Calculated properties

formula & space group & case & theory & surface energy [J/m²] \\
\hline
AlNbC$_{2}$ & R$\bar{3}$m & (11$\bar{2}$0) slab, 9.3 Å thin film & PET-OMat-S (machine-learned potential) & 2.4 \\